Q: What does r²SCAN+rVV10 give for the etch step (*N)2SiF2 + HF(g) + iPrOH(g) → (*N)SiF3 + *NH + CH3(CH(CH3)(OH))(g) (HF breaking the Si-N back bond, with iPrOH as the proton's relay; once the site has reacted with 1 HF; the site also has a dative bond to *NH2) on β-Si3N4(0001) with 6.0 NH2 and 6.0 NH per nm² (1.50 nm² cell) (remark: not checked against measurements; other bonds change too)?
A: The reaction energy ΔE at the most favourable site found (isolated reactants to isolated products) is -1.47 eV.

Q: What does ωB97M-V without VV10//ωB97X-D3(BJ) give for gaseous BEt (name: ethylboron) (remark: not checked against measurements)?
A: The isotropic static electronic polarizability is 7.09 Å3.

Q: What does HISS give for the point defect V_{Ge} in Ge (N↑ − N↓ equivalent to 2 μB at q = -2 and 1 μB at q = -3) (remark: the spin is unsure; this method missed its lab check)?
A: The charge-state transition level (3-/2-) referenced to the VBM is 0.79 eV and the charge-state transition level (3-/2-) under the CBM is 0.28 eV.

Task: estimate the PBEsol ΔSCF on HSE06 geometries result for a Si atom (bonded to 1 H at 1.47 Å and 3 O at 1.59 to 1.69 Å; bonded to the added H; 0.1 Å into the amorphous Al2O3 from the interface) at an O vacancy with added H (charge +1; 0.3 Å into the amorphous Al2O3 from the interface) in a stack of amorphous Al2O3 on amorphous SiO2 (remark: atoms' shifts narrowly missed their lab check; one small model of the interface; includes a wider rearrangement of the stack; the frozen core made Si's shifts 12% too large in test molecules; includes this model's interface dipole).
Answer: silicon 2p binding energy minus its average over the interior of the amorphous SiO2 lacking the defect -0.22 eV, initial-state Si 2p CLS vs. the mean line of the defect-free a-SiO2 interior 0.04 eV and Si 2p binding energy shift arising from final-state effects, relative to the average line inside the amorphous SiO2 in the absence of the defect -0.26 eV

Task: estimate the r²SCAN ΔSCF on r²SCAN+rVV10 geometries result for a Cl atom (in Cl2Ti; bonded to Ti, and to Mo of the surface) of the adsorbed product of the step TiCl3* → TiCl2* + Cl* (earlier: TiCl4 dissociates at its bond to Cl) on adsorbate-free Mo(110) (surface concentration Γ = 0.89 nm⁻²) (remark: its lab check passed, but had no case like this; the product may have lower forms).
Answer: Cl 2p3/2 core-level binding energy relative to E_F (calibrated against one experimental peak) 198.98 eV

Q: What does r²SCAN give for the basal 90° Shockley partial in ZnO (space group P63mc) (Burgers vector 1/3⟨1-100⟩, line along ⟨11-20⟩, glide plane (0001), lowest core structure found, dipole array with cores 15 Å apart) (remark: not checked against measurements; the cell has little or no gap, so it may not be converged)?
A: The smallest Zn-O bond distance at the O core of the dislocation is 1.84 Å and the d_max(Zn–O) at the O core is 2.16 Å.

Q: What does ωB97M-V//ωB97X-D3(BJ) give for the gas-phase dissociation GeCl3(OPh)⁻ → GeCl2(OPh)⁻ + Cl (remark: not checked against measurements)?
A: The ΔE_diss(0 K) is 1.83 eV.

Q: What does LC-ωPBE-D3(BJ)/SMD//B3LYP-D4 with no outer waters give for the aqueous conversion of [In(C5HF6O2)(H2O)4]²⁺ (octahedral, singlet, ligand bound by 2 carbonyl O) to [In(C5HF6O2)(H2O)5]²⁺ (pentagonal bipyramidal, singlet, ligand bound by 2 carbonyl O) (balanced by liquid water; ligand, in any protonation state: hexafluoroacetylacetonate) (remark: not checked against measurements)?
A: The standard Gibbs energy difference (products − reactants) at 25 °C is 19.9 kJ/mol.

Q: What does r²SCAN give for an O atom (bonded to 3 In and 1 Ga; 3.15 Å from the defect) at an O vacancy holding one H (charge +1; as H on metal; the missing O was bonded to 2 In and 1 Zn; nearest metals In at 2.1 Å, In at 2.1 Å, Zn at 2.7 Å, Zn at 3.6 Å and Zn at 3.6 Å) in amorphous InGaZnO4 of low density (5.53 g/cm³) (remark: not checked against measurements; a learned potential made the glass; without the cell's charged background, about 0.2 eV higher per unit of positive charge; with the core hole its sign may differ)?
A: The initial-state O 1s binding energy relative to the average for oxygen in the defect-free film is 0.34 eV and the initial-state ΔBE(O 1s) vs. the same atom without the defect is 0.11 eV.

Q: What does r²SCAN give for wurtzite GaN with 12.5% Mg and 12.5% Hf on the cation sublattice (stress-free, Ga36Mg6Hf6N48 SQS supercell, one configuration) (remark: the same calculation in r2SCAN+rVV10 missed its lab check)?
A: The electronic dielectric constant in the basal plane is 5.51 and the electronic contribution-only relative permittivity ε_∞,33, 3 ∥ c is 5.75.

Q: What does r²SCAN-D4//ωB97X-D3(BJ) give for the capture of a free electron by vapor-phase ZrCl2(OH) with dissociation to ZrCl2⁻ + OH (remark: not checked against measurements)?
A: The thermochemical threshold at 0 K is 4.26 eV.

Task: estimate the LDA result for tetragonal (P42/nmc) HfO2 with Ce on 3.12% of the cation sites (stress-free, one quasi-random Hf31CeO64 cell) (remark: not checked against measurements).
Answer: mean optical dielectric constant 5.32

Q: What does transition-state theory on optB88-vdW//r²SCAN+rVV10 give for the reaction C2H5O* → C2H4O + H* at a full inhibitor layer of ethanol (bound by EtOH → C2H5O* + ½ H2; 5.7 per nm²) on clean ruthenium (0001) surface (1.57 nm² supercell) (remark: r2SCAN+rVV10 missed its lab check on layers' densities and losses)?
A: The Arrhenius parameter E_a for the forward rate constant at 250 °C is 0.53 eV, the log10 of the forward rate constant in s⁻¹ at 250 °C is 7.9, the log10(k_rev/s⁻¹) at 250 °C is 7.7, the Arrhenius activation energy for desorption of the gaseous product at 250 °C is 1.12 eV and the log10 of the rate coefficient for desorption of the gaseous product in s⁻¹ at 250 °C is 7.6.

Q: What does r²SCAN give for nitrogen interstitial at the coincident-site interface joining B20 CoSi(001) to the Ti-terminated TiN(111) face (Γ = 1/1.15 atoms/nm², 6:15 interface supercell, twisted by 0°, TiN lattice strained 1.5% and -2.4%) (remark: this method missed its lab check; an idealized interface, with no sites tried inside the TiN; the host has moments that may be an artifact; the interface was relaxed in a higher electronic state; the conductor would break within itself first)?
A: The change in ideal work of separation per segregant atom, Rice-Wang thermodynamic model, segregant on the TiN fracture surface (negative if embrittling) is -1.84 eV and the change in work of separation per unit area, solute on the TiN fracture surface is -0.26 J/m2.

Q: What does r²SCAN+rVV10 give for the reaction C4H10O3P* + H2 → BuPO3H2 + H* at a full inhibitor layer of butylphosphonic acid (bound by BuPO3H2 + OH* → PC4H10O3* + H2O; 0.7 per nm²) on methylated a-SiO2 representing SiOCH, with surface densities of 2.8 nm⁻² for Si-CH3 and 1.4 nm⁻² for OH (1.45 nm² supercell) (remark: one patch of a glass that a learned potential made; the slab may have a lower form)?
A: The d_TS(H–O) of the bond formed in the reaction is 1.32 Å, the d_TS(H–Si) of the bond formed in the reaction is 1.75 Å, the transition-state distance of the cleaved H-H bond is 0.92 Å, the O–Si separation at the saddle point for the bond that breaks is 1.74 Å, the minimum possible magnitude of the transition state's imaginary frequency is 665 cm⁻¹ and the ΔZPE‡ relative to the separated reactants is 0.13 eV.

Task: estimate the optB88-vdW//rev-vdW-DF2 result for TiI3 adsorbed on Al-terminated γ-TiAl(110) (remark: the same calculation in rev-vdW-DF2 missed its lab check on binding energies).
Answer: free energy of adsorption with harmonic vibrational contributions at 200 °C and 10 Pa -1.61 eV, free energy of adsorption with harmonic vibrational contributions at 300 °C and 10 Pa -1.33 eV and free energy of adsorption with harmonic vibrational contributions at 400 °C and 10 Pa -1.04 eV

Task: estimate the B3LYP-D4/C-PCM result for the second transition state in the aqueous cleavage of the Si-F bond of Si(SiH3)3-F (a cluster model of silicon after a halogen's etch) by water (helped by F⁻) (3 further explicit waters, etchant at 1 mol/L, associative path; at this point: Si-F breaks).
Answer: interatomic distance r(Si-F) for the bond to the departing group 2.153 Å and imag. freq. (abs. value) 101 cm⁻¹

Q: What does harmonic transition-state theory on rev-vdW-DF2 give for SiI2CH2CHCH2* -> SiICH2CHCH2* + I* on IrSi(011) with Si termination, in the b < a < c setting (remark: this method missed its lab check on barriers; the saddle has no imaginary mode on a rigid slab)?
A: The log10 k_fwd (s⁻¹) at 200 °C is 11.4, the log10 k_fwd (s⁻¹) at 300 °C is 11.6, the log10 k_fwd (s⁻¹) at 400 °C is 11.7 and the log10(k_rev/s⁻¹) at 300 °C, per site at unit coverages is 6.2.

Task: estimate the rev-vdW-DF2 result for the reaction SiH3N(CH3)2* → SiH2N(CH3)2* + H* on Ru/Si-terminated CsCl-type RuSi(110) (remark: the saddle has no imaginary mode on a rigid slab; it probably has a faster way to split).
Answer: Si–H distance in the transition state, breaking bond 2.74 Å, Bader charge on the adsorbate in the transition state (net) -0.16 e and ZPE correction to E_a,fwd -0.07 eV

Task: estimate the detailed balance with unit sticking on r²SCAN+rVV10//rev-vdW-DF2 result for adsorbed CH2CHOH on Cu(111) (remark: the same calculation in rev-vdW-DF2 missed its lab check on binding energies).
Answer: log10(k_des/s⁻¹) at 200 °C 9.2, log10(k_des/s⁻¹) at 300 °C 10.3 and log10(k_des/s⁻¹) at 400 °C 11.1

Q: What does r²SCAN give for an O atom (neighbours Zn at 2.01 Å (which has 4 O), Zn at 2.04 Å (4 O), In at 2.12 Å (5 O), In at 2.26 Å (6 O); H at 2.17 Å; 2.17 Å from the defect) at interstitial H (charge 0; as H on metal; nearest metals Zn at 1.8 Å, In at 2.3 Å, In at 2.8 Å, Zn at 3.0 Å and Ga at 3.1 Å) in a-In–Ga–Zn–O with cation ratio In:Ga:Zn = 3:1:2 (remark: a learned potential made the glass; the structure isn't a minimum in HSE06; this form is never the stable one in HSE06)?
A: The ¹⁷O a_iso is -58.0 MHz, the oxygen-17 principal hyperfine parameter A of smallest magnitude is -29.0 MHz, the ¹⁷O hyperfine principal value (intermediate in magnitude) is -30.0 MHz and the principal ¹⁷O hyperfine coupling constant of largest magnitude is -114 MHz.

Q: What does HSE06 give for polar Pca2₁ ZrO2 containing Ni on 6.25% of cation sites together with compensating O-site vacancies on 3.12% of O sites (stress-free, Zr30Ni2O62 SQS supercell, one configuration) (remark: not checked against measurements)?
A: The lattice parameter a is 5.246 Å, the cell length b is 5.058 Å and the unit-cell parameter c is 5.095 Å.

Task: estimate the r²SCAN result for a nearest-neighbor H_{i}–W_{Hf} pair in monoclinic HfO2 (space group P21/c) (most stable geometry for each charge state) (remark: the supercell may bias an open shell's anisotropy; not checked against measurements).
Answer: slope of defect formation energy vs. (001) biaxial tensile strain, charge state +1, Fermi level at VBM 11 meV/% and dE_f/dε (uniaxial stress ∥ [100], tensile ε > 0, q = +1, E_F = E_VBM) 22 meV/%

Q: What does binary-encounter-Bethe (BEB) theory on Hartree-Fock orbitals with an ωB97M-V threshold give for gaseous SnMe(OMe)3 (name: trimethoxo(methyl)tin) (remark: not checked against measurements)?
A: The total electron impact ionisation cross-section at 10 eV is 0.0434 Å², the total electron impact ionisation cross-section at 12 eV is 0.657 Å², the total electron impact ionisation cross-section at 15 eV is 2.14 Å², the total electron impact ionisation cross-section at 20 eV is 5.88 Å², the total electron impact ionisation cross-section at 30 eV is 12.1 Å² and the total electron impact ionisation cross-section at 50 eV is 17.7 Å².